Calculated properties

1. ZrSn2O6 [C2/m]: r2SCAN net spin moment 0.00 μ_B/atom
2. hexagonal Ra3GaN3 [P63/m]: r2SCAN net spin moment 0.00 μ_B/atom
3. tetragonal SrNiGa6 [P4/mmm]: r2SCAN net spin moment 0.00 μ_B/atom
4. rhombohedral ordered W0.5Mo0.5O3 [R3]: r2SCAN net spin moment 0.00 μ_B/atom
5. orthorhombic Mg2MnPd3Te3 [Imm2]: r2SCAN (remark: the magnetic order is undecided) net spin moment 0.00 μ_B/atom
6. NiBi2 [Fm-3m]: r2SCAN+rVV10 net spin moment 0.00 μ_B/atom
7. tetragonal CuGaSe2 [P-4m2]: r2SCAN net spin moment 0.00 μ_B/atom
8. monoclinic CuNOF4 [Cc]: HSEsol net spin moment 0.00 μ_B/atom
9. monoclinic AgAuGa2Te4 [Pc]: r2SCAN+rVV10 net spin moment 0.00 μ_B/atom
10. hexagonal BaPd3Ge2 [P6/mmm]: PBEsol net spin moment 0.00 μ_B/atom
11. SbB3N3 [P-3]: r2SCAN+rVV10 net spin moment 0.00 μ_B/atom
12. rhombohedral KHf2V3O12 [R-3c]: r2SCAN+U net spin moment 0.00 μ_B/atom
13. cubic RbBiO3 [Pm-3m]: r2SCAN+rVV10 net spin moment 0.00 μ_B/atom
14. YRh4B4 [P42/nmc]: r2SCAN net spin moment 0.00 μ_B/atom
15. rhombohedral Sc6SbO12 [R-3]: r2SCAN (remark: the magnetic order is undecided) net spin moment 0.05 μ_B/atom
16. rhombohedral GeSiAs [R-3m]: r2SCAN+D4 net spin moment 0.00 μ_B/atom
17. Cu2CdSnSe3S [Cm]: r2SCAN net spin moment 0.00 μ_B/atom
18. cubic Fe2CoGa [F-43m]: r2SCAN net spin moment 1.60 μ_B/atom [lab value: Fe2CoGa (L2_1, Fm-3m): saturation moment per atom = 1.27 μB]
19. Pt2SnO6 [Pm]: r2SCAN net spin moment 0.00 μ_B/atom
20. orthorhombic K2Zn3Te4 [Ibam]: r2SCAN+rVV10 net spin moment 0.00 μ_B/atom
21. cubic ordered Mg0.25Zn0.75 [Pm-3m]: PBEsol net spin moment 0.00 μ_B/atom
22. orthorhombic NaCoPtO4 [Imma]: r2SCAN net spin moment 0.00 μ_B/atom
23. trigonal Sc15W8Ru24N12 [P-3]: r2SCAN (remark: the magnetic order is undecided) net spin moment 0.00 μ_B/atom
24. tetragonal BaPbTe [P4/nmm]: r2SCAN+rVV10 net spin moment 0.00 μ_B/atom